compound; system; method; remark; result
S_O defect near the amorphous HfO2/1L MoS2 interface; d = 5.5 Å from interface 2 into a-HfO2, local coordination 3 × Hf; HSE06+D3(BJ); one site in one model; "total spin magnetic moment (q = +1) 1 μB; S–Hf bond length, the shortest bond of the S atom, in charge state +1 2.579 angstrom; IAO charge of the S atom, charge state +1 -0.19 e; Hirshfeld spin moment of the S atom carrying the most spin, charge state +1 0.58 μB"
C on O's site with added H near the interface of amorphous Al2O3 on β-Ga2O3(-201); 0.8 Å into the β-Ga2O3 from interface 1; HSE06; "one site in one model; the passivant doesn't stay bonded at the defect"; total spin magnetic moment (q = +1) 0.00 μB
vanadium on Mo's site beside O on Se's site in free-standing monolayer 2H-MoSe2; -; HSE06; such sites, shapes and spins missed their lab check; "net magnetic moment from spin at q = +1 2 μB; nearest-neighbor distance of the V atom (to O) in the +1 charge state 1.95 angstrom; net atomic charge of V from Bader analysis, charge state +1 1.44 e; nearest-neighbor distance of the O atom (to V) in the +1 charge state 1.95 angstrom; net atomic charge of O from Bader analysis, charge state +1 -1.13 e; net magnetic moment from spin at q = 0 1 μB"
a Ga vacancy near the interface of Al2O3 on As-terminated In0.5Ga0.5As(001); 8.3 Å into the In0.5Ga0.5As from interface 1, the upper As-terminated (001) face of In0.5Ga0.5As against Al2O3, at a site bonded to 4 As; HSE06; one site in one model; "total spin magnetic moment (q = -3) 0.00 μB; shortest As-As distance across the vacancy in charge state -3 3.44 angstrom"
Si on C's site near the interface of nitrided SiO2 on the polar faces of 4H-SiC; 0.7 Å into the 4H-SiC from interface 1, the Si face, (0001), of 4H-SiC against nitrided SiO2, at a site bonded to 4 Si; HSE06; one site in one model; "total spin magnetic moment (q = +1) 1 μB; Si–C bond length, the shortest bond of the Si atom, in charge state +1 1.873 angstrom; IAO charge of the Si atom, charge state +1 0.84 e; Hirshfeld spin moment of the Si atom carrying the most spin, charge state +1 0.61 μB"
Al vacancy near the Si3N4/Al0.25Ga0.75N interface, polar faces of Al0.25Ga0.75N; 5.8 Å into the Al0.25Ga0.75N from interface 1, the metal face, (0001), of Al0.25Ga0.75N against Si3N4, site bonded to 4 N; HSE06; "one site in one model; the defect moves or rebonds away from this site"; "total spin magnetic moment (q = +3) 0.00 μB; shortest N-N distance across the vacancy in charge state +3 1.26 angstrom"
one O atom on free-standing graphene with a single C vacancy whose 3 rim atoms are replaced by N; transition-state structure for through-plane transport; r2SCAN+rVV10; bonds of the sheet break open; total spin magnetic moment 1 μB
O vacancy with added N near the amorphous La2O3/amorphous SiO2 interface; at a depth of 1.8 Å in amorphous La2O3 from interface 1; HSE06; one site in one model; "total spin magnetic moment (q = +1) 0.00 μB; N–O bond length, the shortest bond of the N atom, in charge state +1 1.465 angstrom; IAO charge of the N atom, charge state +1 -0.49 e"
an N vacancy near the interface of Si2N2O on Si(001); 3.3 Å into the amorphous Si2N2O from interface 1, at a site bonded to 3 Si; HSE06; one site in one model; "total spin magnetic moment (q = 0) 1 μB; shortest Si-Si distance across the vacancy in charge state 0 2.50 angstrom; Hirshfeld spin moment of the Si atom carrying the most spin, charge state 0 0.51 μB"
an O vacancy with added 2 H near the interface of amorphous HfO2 on amorphous SiO2; 2.7 Å into the amorphous HfO2 from interface 1; HSE06; one site in one model; total spin magnetic moment (q = +2) 0.00 μB
interstitial Si near the interface of SiO2 on Si(001) (model 3); 5.4 Å into Si from interface 1, 4 Si bonds at q = +2, 4 Si bonds at q = -1; HSE06; "one site in one model; its depth differs with its charge"; "total spin magnetic moment (q = +2) 0.00 μB; Si–Si bond length, the shortest bond of the Si atom, in charge state +2 2.456 angstrom; IAO charge of the Si atom, charge state +2 0.29 e"
V_Si close to the interface between pseudomorphic Ge and Si(001); Δz = 2.1 Å into Si from interface 1, site with coordination 4 (all Si); HSE06; one site in one model; "total spin magnetic moment (q = 0) 0.00 μB; shortest Si-Si distance across the vacancy in charge state 0 2.89 angstrom"
O vacancy with added H near the amorphous ZrO2/amorphous Al2O3 interface; at a depth of 0.9 Å in amorphous Al2O3 from interface 1; HSE06; "one site in one model; the passivant doesn't stay bonded at the defect; its depth differs with its charge"; "total spin magnetic moment (q = +3) 0.00 μB; H–O bond length, the shortest bond of the H atom, in charge state +3 0.966 angstrom; IAO charge of the H atom, charge state +3 0.42 e"
one H2 molecule on pristine freestanding 1L 1H-MoS2; transition-state structure for through-plane transport; rev-vdW-DF2 on r2SCAN+rVV10 geometries; "the gas bonds to the opening on its way, and may stay there; the molecule splits and forms again on the way"; total spin magnetic moment 2 μB
interstitial H near the interface of HfO2/SiO2 on Si0.75Ge0.25(001) strained to Si; 1.4 Å into the amorphous SiO2 from interface 1, the upper (001) face of Si0.75Ge0.25 against SiO2, bonded to 2 Si at charge +1, bonded to 1 Si at charge -1; HSE06; "one site in one model; its depth differs with its charge"; "total spin magnetic moment (q = +1) 0.00 μB; H–Si bond length, the shortest bond of the H atom, in charge state +1 1.578 angstrom; IAO charge of the H atom, charge state +1 -0.17 e"
O vacancy decorated with 2 H atoms in the interfacial region of HfO2 on Ge(001); 0.4 Å from the upper (001) face of Ge, interface 1, into amorphous HfO2; HSE06; "one site in one model; the passivant doesn't stay bonded at the defect"; "total spin magnetic moment (q = +3) 1 μB; Hirshfeld spin moment of the Ge atom carrying the most spin, charge state +3 0.42 μB"
one C atom on a suspended h-BN monolayer with a N-centred tetravacancy (the N and its three nearest neighbours removed); as landed; RPBE-D3(0) on r2SCAN+rVV10 geometries; bonds of the sheet break open; total spin magnetic moment 2 μB
an O vacancy with added N near the interface of amorphous Al2O3 on bixbyite In2O3(001); 5.2 Å into the amorphous Al2O3 from interface 1; HSE06; "one site in one model; the passivant doesn't stay bonded at the defect; its depth differs with its charge"; "total spin magnetic moment (q = +5) 0.00 μB; N–O bond length, the shortest bond of the N atom, in charge state +5 1.148 angstrom; IAO charge of the N atom, charge state +5 0.35 e"
interstitial Ga near the interface of amorphous SiO2 on amorphous InGaZnO4 (model 2); 0.9 Å into the amorphous InGaZnO4 from interface 2, bonded to 5 O at charge +3, bonded to 3 O + 1 Si at charge +1; HSE06; one site in one model; "total spin magnetic moment (q = +1) 0.00 μB; Ga–O bond length, the shortest bond of the Ga atom, in charge state +1 1.881 angstrom; IAO charge of the Ga atom, charge state +1 0.68 e"
near-interface P vacancy, HfO2 on In-terminated (001) InP; 4.9 Å into the InP from interface 2, the lower cation-terminated (001) face of InP against HfO2, at a site bonded to 4 In; HSE06; one site in one model; "total spin magnetic moment (q = +1) 0.00 μB; shortest In-In distance across the vacancy in charge state +1 3.15 angstrom"
O on B's site beside O on N's site in free-standing monolayer h-BN; -; HSE06; "the same atoms are lower as another defect; such sites, shapes and spins missed their lab check"; "net magnetic moment from spin at q = +1 1 μB; net magnetic moment from spin at q = 0 0.0 μB; net magnetic moment from spin at q = -1 1 μB"
Si vacancy with added H near the interface of pseudomorphic Si0.75Ge0.25 on Si(001); 3.4 Å deep in Si, measured from interface 1; HSE06; one site in one model; "total spin magnetic moment (q = +1) 0.00 μB; H–Si bond length, the shortest bond of the H atom, in charge state +1 1.481 angstrom; IAO charge of the H atom, charge state +1 -0.09 e"
Si on Hf's site near the interface of Hf0.5Zr0.5O2/SiO2 on Si(001); 0.8 Å into the amorphous SiO2 from interface 2, the first interface of SiO2 with Hf0.5Zr0.5O2, at a site bonded to 5 O; HSE06; one site in one model; "total spin magnetic moment (q = -2) 0.00 μB; Si–O bond length, the shortest bond of the Si atom, in charge state -2 1.654 angstrom; IAO charge of the Si atom, charge state -2 0.94 e"
F on N's site with added H near the interface of Si3N4 on the polar faces of GaN; 1.2 Å into the GaN from interface 1, the Ga face, (0001), of GaN against Si3N4; HSE06; "one site in one model; its depth differs with its charge"; total spin magnetic moment (q = +3) 0.00 μB